1. LaNi2Zn5 (Immm): DFT-r2SCAN Drude plasma frequency 5.02 eV, rms electron group velocity at EF 5.53 ×10⁵ m/s, ρλ 11.4 ×10⁻¹⁶ Ω m², ωp,min 4.19 eV, ωp,max 5.78 eV, resistivity × MFP along the best axis 8.73 ×10⁻¹⁶ Ω m²
2. Mg2In2Bi (P-1, triclinic): r2SCAN+rVV10 Drude plasma frequency 7.08 eV, rms electron group velocity at EF 11.1 ×10⁵ m/s, ρλ 11.2 ×10⁻¹⁶ Ω m², ωp,min 6.61 eV, ωp,max 7.77 eV, resistivity × MFP along the best axis 9.31 ×10⁻¹⁶ Ω m²